DFT results

| Crystal | Method | Remark | Energy of reaction with all species adsorbed separately [eV] |
|---|---|---|---|
| reaction Ti(N(CH3)2)3(Cp)* + H* → Ti(N(CH3)2)3* + CpH* on Al-terminated Al3Ti(110) | r2SCAN+rVV10//rev-vdW-DF2 | this method puts whole depositions too far uphill | -0.78 |
| reaction Mo(N(CH3)2)2* → Mo(CH3NCH2)(N(CH3)2)* + H* on Mo(111) | RPBE//rev-vdW-DF2 | this method puts whole depositions too far uphill | 0.01 |